Calculated properties

Compound & Symmetry & Theory & Average bond length from Sn to its 6 closest atoms [Å] \\
\hline
SnThS3 & P2_1/m, no. 11 & hybrid DFT (HSE06) & 2.923 \\